Computed values

r²SCAN gives a gallium vacancy near the interface of an Al2O3 layer on the Ga-terminated GaAs(001) surface (9.0 Å into the GaAs from interface 2, the lower cation-terminated (001) face of GaAs against Al2O3, at a site bonded to 4 As) (remark: one site in one model; one charge is only metastable; the defect moves or rebonds away from this site; not converged with the cell's size; the same calculation in HSE06 missed its lab check) a transition level above valence band of GaAs (0/-1) of -0.33 eV.